First-principles data

According to DFT-r2SCAN, Ta2O2(SO4)3 (Pna2_1) has an energy spacing of the two uppermost valence bands of 0.00 eV.